Computed values

According to r2SCAN+rVV10, the 4-formula-unit SrTiO3 perovskite supercell with 1 Hf substituted for Ti (stress-free, space group P1, pseudocubic axes a ≤ b ≤ c) (remark: not checked against measurements; the cell is polar, so this may be a frozen ferroelectric's response; its symmetry isn't settled; omits the quantum motion that keeps real SrTiO3 non-polar; includes local shifts around the defects) has an ionic polarisation using formal charges of 9.8 μC/cm2.
At the PBEsol level, a rutile TiO2 supercell of 12 formula units containing 1 titanium vacancy and 4 Ta substituting for Ti (most stable configuration found, cell and ions fully relaxed, P1 symmetry, ideal rutile axes (a ≤ b)) (remark: not checked against measurements; the rutile cell can't hold a distortion that may lower it; functionals disagree on whether it's polar; the cell is polar, so this may be a frozen ferroelectric's response; undoped rutile TiO2 comes out much too soft; includes local shifts around the defects) shows an ionic polarisation using formal charges of 4.3 μC/cm2.
According to r2SCAN+rVV10, indium- and antimony-doped TiO2 anatase (1 In and 1 Sb in place of titanium in 8 formula units) (most favorable arrangement found, P1 symmetry, no external stress, a ≤ b in the ideal anatase frame) (remark: not checked against measurements; the cell is polar, so this may be a frozen ferroelectric's response; includes local shifts around the defects) has an ionic polarisation using formal charges of 3.0 μC/cm2.
At the LDA level, anatase-type TiO2 with S occupying 1 of the O sites in 8 formula units (stress-free, space group Cm, the ideal anatase cell's axes a ≤ b) (remark: not checked against measurements; functionals give different space groups; the cell is polar, so this may be a frozen ferroelectric's response; includes local shifts around the defects) shows an ionic polarisation using formal charges of 14.2 μC/cm2.
According to r2SCAN+rVV10, Ruddlesden-Popper Sr2TiO4 with 1 Sr replaced by Pb per 4 formula units (stress-free, space group Cm, the ideal Ruddlesden-Popper cell's axes a ≤ b) (remark: not checked against measurements; the cell is polar, so this may be a frozen ferroelectric's response; includes local shifts around the defects) has an ionic polarisation using formal charges of 4.7 μC/cm2.
At the LDA level, the 8-formula-unit SrTiO3 perovskite supercell with 2 Zr substituted for Ti (one quasi-random cell, stress-free, space group Cmc21, pseudocubic axes a ≤ b ≤ c) (remark: not checked against measurements; the cell is polar, so this may be a frozen ferroelectric's response; its symmetry isn't settled; omits the quantum motion that keeps real SrTiO3 non-polar; includes local shifts around the defects) shows an ionic polarisation using formal charges of 12.0 μC/cm2.
At the LDA level, perovskite SrTiO3 with 1 Ba for Sr in 4 formula units ((110) film at -2% biaxial strain, space group Pmm2, pseudocubic axes a ≤ b) (remark: not checked against measurements; functionals disagree on how polar it is; for one orientation of the dopants; the cell is polar, so this may be a frozen ferroelectric's response; omits the quantum motion that keeps real SrTiO3 non-polar; includes local shifts around the defects) shows an ionic polarisation using formal charges of 6.2 μC/cm2.
At the r2SCAN+rVV10 level, perovskite BaTiO3 with 1 N_O and 1 F_O substitutions in 8 formula units (most stable configuration found, fully relaxed, monoclinic Cm, pseudocubic a ≤ b ≤ c) (remark: not checked against measurements; the cell is polar, so this may be a frozen ferroelectric's response; includes local shifts around the defects) shows an ionic polarisation using formal charges of 19.4 μC/cm2.
At the PBEsol level, rutile TiO2 with 2 La for Ti and 1 O vacancy in 8 formula units (lowest arrangement found, (001) film at +2% biaxial strain, space group P1, the ideal rutile cell's axes a ≤ b) (remark: not checked against measurements; the rutile cell is partly reconstructed; the cell is polar, so this may be a frozen ferroelectric's response; undoped rutile TiO2 comes out much too soft; includes local shifts around the defects) shows an ionic polarisation using formal charges of 6.5 μC/cm2.
At the r2SCAN+rVV10 level, perovskite KTaO3 ((001) film at +3% biaxial strain, space group Amm2, pseudocubic axes a ≤ b) (remark: not checked against measurements; the soft mode is very sensitive to the pseudopotentials) shows an ionic polarisation using formal charges of 25.8 μC/cm2.
At the PBEsol level, anatase TiO2 with 1 B for Ti and 1 F for O in 8 formula units (lowest arrangement found, stress-free, space group P1, the ideal anatase cell's axes a ≤ b) (remark: not checked against measurements; the cell is polar, so this may be a frozen ferroelectric's response; includes local shifts around the defects) shows an ionic polarisation using formal charges of 21.9 μC/cm2.
At the PBEsol level, perovskite CaTiO3 ((111) film at +2% biaxial strain, space group Pc, pseudocubic axes a ≤ b ≤ c) (remark: not checked against measurements; the cell is polar, so this may be a frozen ferroelectric's response) shows an ionic polarisation using formal charges of 14.9 μC/cm2.
According to PBEsol, Ruddlesden-Popper Sr3Ti2O7 with 1 Sr replaced by Pb per 2 formula units (stress-free, space group P1, the ideal Ruddlesden-Popper cell's axes a ≤ b) (remark: not checked against measurements; the cell is polar, so this may be a frozen ferroelectric's response; includes local shifts around the defects) has an ionic polarisation using formal charges of 7.6 μC/cm2.
At the r2SCAN+rVV10 level, perovskite SrTiO3 with 1 La for Sr and 1 Al for Ti in 4 formula units (lowest arrangement found, (110) film at 0% biaxial strain, space group P1, pseudocubic axes a ≤ b) (remark: not checked against measurements; for one orientation of the dopants; the cell is polar, so this may be a frozen ferroelectric's response; its symmetry isn't settled; omits the quantum motion that keeps real SrTiO3 non-polar; includes local shifts around the defects) shows an ionic polarisation using formal charges of 1.1 μC/cm2.
At the r2SCAN+rVV10 level, the anatase polymorph of TiO2 with 1 O-site vacancy and substitution of 2 Ti by Gd per 16 formula units (most favorable arrangement found, P1 symmetry, no external stress, a ≤ b in the ideal anatase frame) (remark: not checked against measurements; the anatase cell is probably only metastable; the cell is polar, so this may be a frozen ferroelectric's response; includes local shifts around the defects) shows an ionic polarisation using formal charges of 6.4 μC/cm2.
According to r2SCAN+rVV10, a (001) superlattice composed of the perovskites SrTiO3 and SrHfO3 (1 and 1 cation planes in turn, stress-free, space group Pc, pseudocubic axes a ≤ b) (remark: not checked against measurements; the cell is polar, so this may be a frozen ferroelectric's response; its symmetry isn't settled; omits the quantum motion that keeps real SrTiO3 non-polar) has an ionic polarisation using formal charges of 12.3 μC/cm2.